First-principles data

gaseous IrMeCl2⁺, quartet, cation of: dichloro(methyl)iridium
functional: ωB97X-D3(BJ)
remark: a ground state's spin is unsure
iridium–carbon distance: 2.046 Å
Ir(center)–Cl(ligand) distance: 2.155 Å
bond angle ∠(C–Ir–Cl): 99 °
Cl–Ir–Cl interatomic angle: 159 °

methylated amorphous SiO2 (a model of SiOCH), with 2.8 Si-CH3 and 1.4 OH per nm², reaction Ru(tmm)(CO)3 → Ru(tmm)(CO)2* + CO (Ru(tmm)(CO)3 = tricarbonyl(trimethylenemethane)ruthenium) at a full inhibitor layer of (dimethylamino)dimethyl(octyl)silane (bound by SiMe2(nOct)(NMe2) + H* → SiC10H23* + C2H7N; 0.7 per nm²), 1.45 nm² cell, gas at 10 Pa
functional: transition-state theory on rev-vdW-DF2//r2SCAN+rVV10
remark: not checked against measurements; one patch of a glass that a learned potential made; the slab may have a lower form; with estimated vibrations
log10 of the site-normalized net reaction rate in s⁻¹ at 150 °C, with competing channels neglected: -19.7
log10 of the site-normalized net reaction rate in s⁻¹ at 250 °C, with competing channels neglected: -16.0
log10 of the site-normalized net reaction rate in s⁻¹ at 350 °C, with competing channels neglected: -13.5

an extra Ru atom in amorphous sp²-bonded BN, charge 0, mean over cells' lowest sites
functional: r²SCAN
remark: not checked against measurements; the glass is a bond-switching model; the glass settled further in some cells
insertion energy relative to bulk Ru: 2.36 eV
E_sol vs. isolated Ru atom: -3.91 eV

a-InGaZnO (In:Ga:Zn = 3:1:2), In atom (bonded to 6 O at 2.09 to 2.28 Å), defect-free, quenched sample 3
functional: r2SCAN with semicore states
remark: such values missed their lab check, which had only other elements; a learned potential made the glass
indium-115 quadrupolar coupling C_Q: -149 MHz

wurtzite GaN (P63mc), (V_Ga–H_i) defect complex, charge -1, spin 1/2, about C1 symmetry, nucleus: H with 1 N at 1.03 Å, part of the defect, 2.76 Å from the atom with the most spin
functional: HSE06
¹H Fermi contact coupling: 0.41 MHz
¹H anisotropic hyperfine constant b (A∥ = a + 2b): 3.74 MHz
Voronoi spin population of the atom: 0.005 electrons

a-InGaZnO (In:Ga:Zn = 1:2:1), Ga atom (bonded to 4 O at 1.82 to 1.87 Å) (the higher in coupling of 2 such), defect-free, quenched sample 3
functional: r2SCAN with semicore states
remark: such values missed their lab check; a learned potential made the glass
⁷¹Ga C_Q: 7.7 MHz

AlH3Cl* on Al/Sc-terminated Al3Sc(111)
functional: rev-vdW-DF2
remark: some starts fell apart, so it may be short-lived
nearest-neighbour Al_ads–Sc_surf distance: 2.94 Å
nearest-neighbour H_ads–Sc_surf distance: 2.04 Å
nearest-neighbour H_ads–Al_surf distance: 1.97 Å
Al–Cl bond length in the adsorbate: 2.14 Å
length of the longest Al-H bond within the adsorbed species: 1.82 Å

HfO2 in the polar orthorhombic Pca2_1 phase, clamped to the polar phase's (111) plane at -1% biaxial strain, in its own lowest orientation
functional: LDA
remark: not checked against measurements
min(a_pc, b_pc, c_pc): 4.959 Å
pseudocubic lattice parameter b_pc, with a_pc ≤ b_pc ≤ c_pc: 4.981 Å
max(a_pc, b_pc, c_pc): 5.159 Å

zinc-blende AlP (F-43m), interstitial Cr
functional: HSE06
d_min(Cr–P), q = +2: 2.37 Å
d_min(Cr–P), q = +1: 2.43 Å

formation of 2 H* from surface-bound H2 on the (111) facet of Rh with CH2CHCH2 already adsorbed at an areal density of 3.0 nm⁻², 1.01 nm² cell
functional: rev-vdW-DF2
remark: this method missed its lab check on clean surfaces' barriers; an adsorbed state may be short-lived; it may split as it lands
forward barrier E_a,fwd, referenced to the adsorbed reactant: 0.00 eV

Nb(110) whose terrace holds 3.3 Cl atoms per nm², etch step *NbOCl2 + *Cl → NbOCl3(g) (the Nb is an adatom, and takes Cl from the terrace), 1.23 nm² cell
functional: r2SCAN+rVV10
remark: the initial surface has a lower form
ZPE correction to ΔE_r to the separated products: 0.00 eV

a-In-Ga-O (In:Ga = 1:2) containing an H_i defect, mean over sites
functional: HSE06 (relaxed in HSE06)
remark: a learned potential made the glass; not checked against measurements; the RPA puts such levels lower in energy
depth of the (+1/-1) level below the conduction band edge with only the hydride included in charge state -1: -0.70 eV